First-principles data

PBE0-D3(BJ)//ωB97X-D3(BJ) run on the gas-phase dissociative ionization e⁻ + Rh(thd)(CO) → Rh(CO)⁺ + thd + 2 e⁻, thd: 2,2,6,6-tetramethyl-3,5-heptanedionato (remark: not checked against measurements) finished: thermochemical threshold energy at 0 K = 11.31 eV
DFT (r2SCAN) run on Sn at the symmetric [1-210] tilt grain boundary with (10-12) boundary plane in hcp Ru, one solute atom per 0.69 nm² (remark: not checked against measurements) finished: free-surface segregation energy from a substitutional site in bulk Ru (negative if bound) (solute left where the cleavage finds it) = -1.45 eV
ωB97M-V//PBE0-D3(BJ) run on gaseous PtO2 finished: ground-state spin multiplicity = 1
scalar-relativistic r²SCAN run on As + Au system (two neutral atoms in free space), lowest electronic state found, positive if the Au end is positive finished: dipole moment (0.35 Å apart) = -2.37 D, dipole moment (0.4 Å apart) = -2.95 D, dipole moment (0.45 Å apart) = -3.54 D, dipole moment (0.5 Å apart) = -4.15 D, dipole moment (0.6 Å apart) = -2.95 D, dipole moment (0.7 Å apart) = -2.40 D
ωB97X-D3(BJ) run on product complex for the gas-phase ligand-exchange reaction PtF6 + AlH(CH3)2 → PtHF5 + Al(CH3)2F, triplet finished: net spin population on the first reactant's atoms = 0.98
rev-vdW-DF2 run on CH3 on Mo(110), 1.12 nm² cell (remark: a forced packing, past saturation) finished: mean adsorption energy per adsorbate (negative if bound) (11.6 per nm²) = -1.77 eV
HSE06 on r²SCAN geometries run on non-crystalline In-Ga oxide of metal composition In:Ga = 1:1, O atom (bonded to 3 In and 1 Ga; 3.18 Å from the defect) at interstitial H (charge -1; as H on metal; nearest metals In at 1.8 Å, Ga at 2.1 Å, In at 2.3 Å, Ga at 3.3 Å and In at 3.4 Å) (remark: such values missed their lab check; a learned potential made the glass; usually not the lowest form at this charge) finished: quadrupole coupling C_Q of ¹⁷O = 2.70 MHz
scalar-relativistic LDA run on an isolated pair of neutral Fe and Mo atoms, lowest electronic state found, relative to the separate atoms (remark: not checked against measurements) finished: interaction energy (0.25 Å apart) = 11050.9 eV, interaction energy (0.3 Å apart) = 7175.5 eV, interaction energy (0.35 Å apart) = 4786.6 eV, interaction energy (0.4 Å apart) = 3333.2 eV, interaction energy (0.45 Å apart) = 2380.2 eV, interaction energy (0.5 Å apart) = 1737.2 eV